Simulation summary

compound; space group; case; method; result
TaN; P-6m2; (11-20) facet, t_film = 4.4 Å; PET-OMAD-S (machine-learned potential); surface energy σ 3.06 J m⁻²
SnSi2Ge3; P3m1; Va_Sn^{×} (site 1 of 2), 36 atoms/cell; DFT (PBE); "mean radial displacement of the defect's first coordination shell (positive outward) -0.566 Å; maximum host-atom displacement Δr_max 0.655 Å"
PbSiGe2; P3m1; -; DFT (PBE); average DOS within approximately ±0.4 eV of the Fermi level 0.148 states/eV per atom
Ti2CoCu; P21/m; (010) surface, 6.0 Å film; DFT-LDA; surface energy σ 1.99 J m⁻²